First-principles data

| Formula | Space group | System | Functional | Remark | Result | observed |
|---|---|---|---|---|---|---|
| cobalt metal (354) surface | Fm-3m | unreconstructed, vicinal to (111) | r²SCAN+rVV10 on rescaled PBEsol geometries | not checked against measurements | E_vac − EF 4.84 eV | Co (fcc, Fm-3m): work function = 5 eV |
| Rh | Fm-3m | (320) surface, unreconstructed, vicinal to (110) | PBEsol | not checked against measurements | E_vac − EF 4.66 eV | Rh (Fm-3m): work function = 4.98 eV (thermionic) |
| elemental silicon | Fd-3m | (111) cleavage with Cu occupying interstitial sites on the fracture plane, 1.95 Cu per nm² or 1 per 4 primitive cells of the plane, neutral cell, cut between atomic planes 2.36 Å apart, with Cu on the relaxed surface after cleaving | r2SCAN | may depend on the slab's thickness | E_vac − EF (of the face with Cu) 4.48 eV | - |
| Ir | Fm-3m | cleavage through a sheet of Ru on Ir sites in the (111) plane, 3.91 Ru per nm² or 1 per 4 primitive cells of the plane, neutral cell, cut between atomic planes 2.22 Å apart, with Ru on the relaxed surface after cleaving | r2SCAN | may be of another magnetic state | E_vac − EF (of the face with Ru) 5.43 eV | - |